- VCrIr3Mn3 in P-6m2, -2% uniaxial strain along [11-20]: SevenNet-l3i5 (machine-learned potential) total energy per atom referenced to zero strain 2.185 meV atom⁻¹, uniaxial normal stress (compression negative) -2.833 GPa
- InAl3P2Sb2 in Cmm2: r²SCAN+rVV10 calculated E$_{g}$ 0.8 eV
- orthorhombic Co$_{2}$HfZnZr in Imm2, #44, +2.25% uniaxial strain parallel to [010]: HSE06 volume 16 Å3/atom
- tetragonal AgAl$_{6}$Ba in P4/mmm, #123: PBEsol softest optical mode frequency at q = 0 (negative if unstable) 53.54 cm^-1, phonon resistivity ρ$_{ph}$ perpendicular to c at T = 300 K 14.38 micro-ohm cm, ρ$_{c}$ (phonon-limited, 300 K) 37.25 micro-ohm cm, electron-phonon mass enhancement parameter λ 0.314, mean free path of electrons at 300 K 12.23 nm
- HfTiWPd in P4mm: HSE06 calculated E$_{g}$ 0.0 eV
- Hf2TiS6 in P-3m1, +2% biaxial strain in the (0001) plane, other dimensions held: PBEsol+DMFT largest long-lived d-shell local moment in the paramagnetic state 0.000 μB, largest instantaneous d-electron local moment 1.410 μB
- FeGa in Pm-3m, on the lattice of FeAl: SCAN DOS near E$_{F}$ (about ±0.2 eV) 0.947 states/eV per atom, average v$_{F}$ 3.780 10⁵ m/s, spin polarization ratio near the Fermi energy -63.73 %, highest spin magnetic moment among all atomic sites 2.092 μB
- orthorhombic Al$_{2}$HfTa in Cmmm, #65: HSE06 DOS near E$_{F}$ (about ±0.2 eV) 0.418 states/eV per atom, average v$_{F}$ 6.567 10⁵ m/s